DFT (r2SCAN) predicts that Cd<sub>4</sub>HgSeTe<sub>4</sub>(010) (#44) (11.4-Å-thick slab) has an IP of 5.5 eV.
vdW-DF3-opt1 gives a (111) film of Rb2ZrBr6 (about 12 Å thick (on the ordered crystal's own axes), with Cs for the outermost Rb) an IP of 6.3 eV.
rMS-RPBEl predicts that Hg<sub>5</sub>S<sub>2</sub>Te<sub>3</sub>(100) (#119) (6.7-Å-thick slab) (remark: doubtful: the cell's symmetry or starting geometry may have kept it from a lower structure) has an IP of 4.8 eV.
hybrid DFT (HSE06) predicts that the (11-20) surface of CaHgBr2 (R-3m) (6.2 Å film) has an IP of 6.1 eV.
DFT (LDA) predicts that a nanosheet of Mo<sub>2</sub>S<sub>3</sub>Te (#12) (N = 3 layers) (remark: doubtful) has an IP of 4.7 eV.
DFT (r2SCAN) predicts that LaYAsSb(11-20) (#160) (6.5-Å-thick slab) has an IP of 3.7 eV.
DFT (r2SCAN) predicts that stannite Cu<sub>2</sub>CdSiTe<sub>4</sub>(100) (12.2-Å-thick slab) has an IP of 5.4 eV.
When BaO (Fm-3m) is measured, the ionisation energy is 5 eV (photoemission threshold). HISS predicts that B8 BaO(10-10) (6.5-Å-thick slab) has an IP of 3.0 eV.
hybrid DFT (HSE06) predicts that a neutral Se-site vacancy (V<sub>Se</sub>) (site 2 of 2) in a sheet of Mo<sub>4</sub>S<sub>5</sub>Se<sub>2</sub>Te (36-atom supercell) (remark: doubtful) has an IP of 5.7 eV.
HISS gives a nanosheet of H<sub>2</sub>P<sub>2</sub>ZrO<sub>6</sub> an IP of 8.4 eV.
DFT-PBEsol gives HfO<sub>2</sub>(100) (#31) (5.1-Å-thick slab) an IP of 4.9 eV.
DFT (LDA) predicts that the (100) surface of Al2PAs (Pca21) (3.4 Å film) has an IP of 5.9 eV.
PBEsol+D3(BJ) gives a sheet of SbInSeTe2 (R3m) (2 layers) (remark: doubtful) an IP of 4.3 eV.
hybrid DFT (HSE06) gives In<sub>2</sub>Al<sub>3</sub>P<sub>5</sub>(11-20) (#160) (6.0-Å-thick slab) an IP of 5.9 eV.
DFT-PBEsol gives the (001) surface of Na3HoCl6 (P21/c) (5.0 Å film) an IP of 6.1 eV.
DFT (r2SCAN) gives the (100) surface of LaCuS2 (Pnma) (7.2 Å film) an IP of 5.0 eV.
DFT (LDA) gives a nanosheet of CdSbI (#11) (1-layer-thick film) an IP of 5.2 eV.
r2SCAN+D3(BJ)-ATM predicts that Sr<sub>3</sub>SSe<sub>2</sub>(11-20) (#164) (10.8-Å-thick slab) has an IP of 4.2 eV.
DFT-PBEsol predicts that Ca<sub>2</sub>CrNbO<sub>6</sub>(010) (#14) (8.2-Å-thick slab) (remark: not the ground state) has an IP of 4.1 eV.
TASK gives a nanosheet of MoO<sub>2</sub>Cl<sub>2</sub> (#9) (N = 2 layers) an IP of 8.6 eV.
SG4 predicts that SrCaCr<sub>2</sub>O<sub>8</sub>(100) (#119) (7.4-Å-thick slab) has an IP of 7.1 eV.
LDA+U predicts that a nanosheet of TiP<sub>2</sub>O<sub>6</sub>F<sub>2</sub> (#147) (1-layer-thick film) has an IP of 8.4 eV.
DFT (r2SCAN) predicts that CdGeN<sub>2</sub>(110) (#122) (8.6-Å-thick slab) has an IP of 5.7 eV.
DFT (LDA) gives the (010) surface of Sc2Te3 (C2/m) (6.1 Å film) an IP of 4.9 eV.